| Crystal | Symmetry | Case | Theory | Remark | Result |
|---|---|---|---|---|---|
| francium potassium iodide FrKI2 | #166 | (10-10) slab, 12.0 Å film | HSE06 | - | electron affinity χ 1.88 eV |
| L10 VIr | P4/mmm | Ru substituting for Ir, 1 in 16 | r2SCAN | - | cell parameter a 2.744 Å; c 3.623 Å; change in cell volume per atom -0.043 % |
| zirconium germanide ZrGe2 | #180 | - | TPSS | - | N(E) within ~0.4 eV of E_F 0.439 states/eV per atom |
| strontium rhodium palladium phosphide SrRhPdP2 | #119 | (100) slab, 4.1 Å film | r2SCAN+rVV10 | - | work function Φ 3.49 eV |
| Ge5S2SeTe2(010) | #8 | 7.9 Å film | HISS | - | calculated energy gap 0.92 eV |
| Pd-Cu-Zn-Al compound PdCuZnAl | - | thin film exposing the (110) face, about 11 Å thick, with Ga for the outermost Al | HSE06 | - | calculated energy gap 0.00 eV |
| Ag-Cu compound Ag4Cu | - | thin film exposing the (001) face, about 11 Å thick ({103} on the underlying tetragonal axes), with Au for the outermost Ag | LDA | - | work function Φ 5.24 eV |
| magnesium mercury tin phosphide MgHgSn2P4 | #82 | point defect Bi_Sn (site 2 of 2), 1 in 8 | HSE06 | - | calculated max. energy gap near E_F 0.540 eV; calculated energy separation between the highest filled and lowest empty states 0.000 eV |
| Ru-Ir compound Ru3Ir | #59 | - | r2SCAN-L | - | volume 13.9 Å3/atom |
| AuCuSeS3 | #11 | - | PET-MAD-S 1.6 (machine-learned potential) | without LO-TO splitting | top zone-centre optical mode 432 cm^-1 |
| yttrium cobalt carbide YCoC | #131 | point defect B_C, 1 in 8 | r2SCAN | - | cell parameter a 3.652 Å; c 6.937 Å; doped-site bond distance d_avg, averaged over the 2 nearest neighbours 1.858 Å; change in cell volume per atom 1.339 % |
| Ga2B5N6As | #8 | neutral point defect V_N (site 5 of 6), 42-atom cell, from the pure elements | HSE06 | doubtful: it includes the strain energy of another functional's geometry | formation energy 3.28 eV |